Computed values

Compound & Space group & Method & Remark & Calculated band gap narrowing due to unoccupied surface states [eV] & Calculated extension of filled surface states into the gap from the valence band edge [eV] & Calculated combined extension of occupied and unoccupied surface states into the gap [eV] \\
\hline
AlN & - & a search for surface states (r²SCAN) & may differ on a face or cut of like energy & 1.22 & 0.39 & 1.61 \\
Y3AlO6 & Cmc21 & a search for surface states (r²SCAN) & - & 1.00 & 0.10 & 1.10 \\
InZn3AgS5 & No. 1 & a search for surface states (r²SCAN) & may differ on a face or cut of like energy; a learned potential puts a cut that couldn't be used 0.09 J/m² lower & 0.00 & 0.25 & 0.25 \\
ZnBa2Sb2 & No. 72 & a search for surface states (r²SCAN) & - & 0.00 & 0.02 & 0.02 \\
Ga2GeS & No. 122 & a search for surface states (r²SCAN) & - & 0.00 & 0.05 & 0.05 \\
defect chalcopyrite SnHg2Se4 & No. 82 & a search for surface states (r²SCAN) & - & 0.00 & 0.08 & 0.08 \\
chalcopyrite BeGeAs2 & - & a search for surface states (r²SCAN) & may differ on a face or cut of like energy & 0.47 & 0.00 & 0.47 \\
pyrite-type RuS2 & No. 205 & a search for surface states (r²SCAN) & - & 0.00 & 0.24 & 0.24 \\
HgCuAgGeS4 & No. 82 & a search for surface states (r²SCAN) & may differ on a face or cut of like energy; a narrow gap among heavy atoms, without spin-orbit coupling & 0.00 & 0.00 & 0.00 \\
AlBi3O6 & No. 36 & a search for surface states (r²SCAN) & the crystal distorts in a learned potential & 0.06 & 0.21 & 0.27 \\
thoreaulite (Ta2SnO6) & - & a search for surface states (r²SCAN) & - & 0.00 & 0.00 & 0.00 \\
SrCuSeF & P4/nmm & a search for surface states (r²SCAN) & - & 0.06 & 0.30 & 0.36 \\
delafossite-type NbCuN2 & - & a search for surface states (r²SCAN) & the crystal distorts in a learned potential & 0.00 & 0.00 & 0.00 \\
Dy2ScNbO7 & Imma & a search for surface states (r²SCAN) & the crystal distorts in a learned potential; 4f levels left out & 0.00 & 0.11 & 0.11 \\
chalcopyrite GaAgS2 & - & a search for surface states (r²SCAN) & may differ on a face or cut of like energy & 0.00 & 0.00 & 0.00 \\
Ag3AsSe4 & No. 31 & a search for surface states (r²SCAN+rVV10) & - & 0.00 & 0.06 & 0.06 \\